First-principles data

| compound | space group | functional | remark | energy relative to the bcc structure [meV/atom] |
|---|---|---|---|---|
| sodium (Na) | C2/m | MS2 | doubtful: it includes the strain energy of another functional's geometry | -2.66 |